Simulation summary

r2SCAN predicts that the nitrogen-oxygen pair (N_Si–Oᵢ) in Si (charge 0, C1 symmetry, local vibrational mode: the 4th highest of 4) has a ν_harm of 631 1/cm, a harmonic frequency ω with the defect oxygen atom labeled as ¹⁸O instead of ¹⁶O of 627 1/cm and a localised-mode wavenumber in the harmonic approximation for ¹⁵N rather than ¹⁴N on the defect's N site of 630 1/cm.

r2SCAN predicts that the boron-phosphorus pair (B_Si–P_Si) in quartz (SiO₂) (#154) (charge 0, C1 symmetry, local vibrational mode: the 3rd highest of 6, mainly a stretch of O-P) (remark: its lab check passed, but had no case like this) has a ν_harm of 1304 1/cm, a harmonic wavenumber ν̃ after ¹¹B → ¹⁰B isotope substitution of the defect boron atom of 1306 1/cm and a ¹⁸O-labelled mode wavenumber in the harmonic approximation (label replacing one ¹⁶O at 1.46 Å from the P of the defect) of 1272 1/cm.

PBEsol at r2SCAN's lattice predicts that Al on Ga's site next to interstitial O in InGaZnO4 (P2/m) (Ga and Zn ordered in rows, charge 0, Cs symmetry, local vibrational mode: the 2nd highest of 2, shared by the defect's O and Al) (remark: its lab check passed, but had no case like this; may lie within the host's longitudinal optical band) has a ν_harm of 690 1/cm.

r2SCAN+rVV10 predicts that a gain peak (mostly the antisymmetric deformation of CH3 bonded to N; the lower in wavenumber of 2 such) in the infrared difference spectrum (after less before, reacting groups only, field normal to the surface, 20 cm-1 line width) of the step SiMe3(NMe2) → SiMe3* + NMe2* on clean monoclinic HfO₂(1̄11) surface (slab model with a cell area of 1.3 nm²) (remark: such values missed their lab check in r2SCAN+rVV10; the product may have lower forms) has a ν̃_harm of 1509 1/cm.

ωB97X-D3(BJ) predicts that gaseous SnOCl2⁺ (doublet, cation of: dichlorooxotin) has a harmonic vibrational frequency of mode 1 of 6 (ascending order) of 100 1/cm, a harmonic vibrational frequency of mode 2 of 6 (ascending order) of 124 1/cm, a harmonic vibrational frequency of mode 3 of 6 (ascending order) of 126 1/cm, a harmonic vibrational frequency of mode 4 of 6 (ascending order) of 431 1/cm, a harmonic vibrational frequency of mode 5 of 6 (ascending order) of 488 1/cm and a harmonic vibrational frequency of mode 6 of 6 (ascending order) of 688 1/cm.

r2SCAN+rVV10 predicts that a loss peak (mostly the scissor of NH2 bonded to Si) in the infrared difference spectrum (after less before, reacting groups only, field normal to the surface, 20 cm-1 line width) of the step Mo(CO)6 → Mo(CO)5* + CO on β-Si₃N₄(0001) with NH₂ and NH coverages of 6.0 and 6.0 nm⁻² (slab model with a cell area of 1.5 nm²) (remark: such values missed their lab check in r2SCAN+rVV10; the product may have lower forms) has a ν̃_harm of 1534 1/cm.

HSE06 at r2SCAN's lattice gives interstitial carbon (Cᵢ) in monoclinic ZrO₂ (charge +2, C1 symmetry, local vibrational mode: the 3rd highest of 3) (remark: its lab check passed, but had no case like this; may lie within the host's longitudinal optical band) a ν_harm of 849 1/cm.

PBEsol gives the band of the bend of OH bonded to two Al (the highest in wavenumber of 6 such; one mode per cell) on amorphous Al2O3 with 7.2 OH per nm² (1.1 nm² cell) (remark: such values missed their lab check in r2SCAN+rVV10; one small patch, and a learned potential made the glass) a ν̃_harm of 1076 1/cm.

ωB97X-D3(BJ) gives gaseous GaHF2⁺ (doublet, rearranged, cation of: difluorohydridogallium) a harmonic vibrational frequency of mode 1 of 6 (ascending order) of 129 1/cm, a harmonic vibrational frequency of mode 2 of 6 (ascending order) of 285 1/cm, a harmonic vibrational frequency of mode 3 of 6 (ascending order) of 298 1/cm, a harmonic vibrational frequency of mode 4 of 6 (ascending order) of 520 1/cm, a harmonic vibrational frequency of mode 5 of 6 (ascending order) of 730 1/cm and a harmonic vibrational frequency of mode 6 of 6 (ascending order) of 3841 1/cm.

r2SCAN+rVV10 gives a gain peak (mostly the antisymmetric C-H stretch of CH3 bonded to Si) in the infrared difference spectrum (after less before, reacting groups only, field normal to the surface, 20 cm-1 line width) of the step SiH3CH3(g) → SiH2CH3* + H* (at two bonded surface atoms (bare Ge and bare Ge)) on Ge(110) covered with hydrogen except at the reacting site (slab model with a cell area of 1.4 nm²) (remark: the product may have lower forms) a ν̃_harm of 3102 1/cm.

ωB97X-D3(BJ) gives gaseous WHCl⁻ (sextet, anion of: chlorohydridotungsten) a harmonic vibrational frequency of mode 1 of 4 (ascending order) of 200 1/cm, a harmonic vibrational frequency of mode 2 of 4 (ascending order) of 204 1/cm, a harmonic vibrational frequency of mode 3 of 4 (ascending order) of 270 1/cm and a harmonic vibrational frequency of mode 4 of 4 (ascending order) of 1602 1/cm.

HSE06 at r2SCAN's lattice predicts that the fluorine-hydrogen pair (Fᵢ–Hᵢ) in GaN (charge 0, Cs symmetry, local vibrational mode: the highest of 8, mainly a stretch of N-H) has a ν_harm of 3636 1/cm.

PBEsol gives the band of the bend of OH bonded to three Mg (the higher in wavenumber of 2 such; 4 modes per cell) at the reacting site after the step O-H* + HfCl4 → O-HfCl3* + HCl on hydroxylated MgO(111), with 13.1 bridging OH per nm² (slab model with a cell area of 0.9 nm²) (remark: such values missed their lab check in r2SCAN+rVV10; the product may have lower forms) a harmonic freq. (intensity-weighted avg.) of 746 1/cm.